DFT results

With LDA, we obtain for the (100) CsSbF4 surface in C2 (7.5 Å thin film) an electron affinity of 2.84 eV. With r²SCAN, we obtain for the (110) MoCuO4 surface in Cmcm (9.6 Å thin film) an electron affinity of 5.14 eV. With HSE06, we obtain for a (100)-oriented film of AlInO3 (film thickness ~10 Å, plane indexed on the ordered lattice) an electron affinity of 4.43 eV. Calculations on an ultrathin sheet of GeO in Pmn21 (1L) with LDA yield an electron affinity of 3.25 eV. Calculations on the (101) Cs2PoCl2Br4 surface in I4/mmm (18.8 Å thin film) with SCAN+rVV10 yield an electron affinity of 3.60 eV. When HfO2 (phase not stated) is measured, the electron affinity is 2.5 eV. With optB88-vdW, we obtain for the (100) surface of HfO2 in P42/nmc (5.3 Å film) an electron affinity of 2.45 eV. Calculations on the (10-10) CuAgF6 surface in R-3 (6.1 Å thin film) with HISS yield an electron affinity of 8.66 eV. Calculations on the (11-20) SrHOI surface in P63mc (8.4 Å thin film) with r²SCAN yield an electron affinity of 1.62 eV. With TASK, we obtain for the (100) anti-B-sesquioxide-type Mg3N2 surface (15.3 Å thin film) an electron affinity of 2.17 eV. Calculations on the (11-20) surface of CaAgF3 in R3c (8.9 Å film) with PBEsol yield an electron affinity of 3.54 eV. With HSE06, we obtain for the (11-20) RhBaTeO6 surface in P312 (5.2 Å thin film) an electron affinity of 4.65 eV. With HSE06, we obtain for Cu substituting for Mn in a sheet of HMnCl3 (1 in 6) (remark: not the ground state; doubtful) an electron affinity of 5.42 eV. Calculations on the (11-20) surface of MgPbSnS3 in P3m1 (9.9 Å film) with HSE06 yield an electron affinity of 3.37 eV. Calculations on the (010) ordered MgGe0.5Si0.5O3 surface in P21/c (7.6 Å thin film) with r²SCAN+rVV10 yield an electron affinity of 3.45 eV. Calculations on the (100) AlIn2As3 surface in C2 (18.9 Å thin film) with HSE12 yield an electron affinity of 3.87 eV. Calculations on the (010) TaMg2N3 surface in C2/m (9.2 Å thin film) with optPBE-vdW yield an electron affinity of 4.20 eV.